First-principles data

formula & space group & functional & remark & E$_{form}$ [eV per atom] & experiment \\
\hline
cubic NbIrCu$_{4}$ & #216 & HSE & - & -0.12 & - \\
rhombohedral ordered Rb$_{1.5}$KLi$_{0.5}$P & #166 & WC & doubtful: it includes the strain energy of another functional's geometry & -0.37 & - \\
orthorhombic Ir$_{3}$NiSi$_{2}$ & #69 & vdW-DF-cx & doubtful: it includes the strain energy of another functional's geometry & -0.38 & - \\
IrS2 & P42/mnm & GGA-PBEsol & - & -0.27 & IrS2 (Pnma): formation enthalpy -138 kJ/mol \\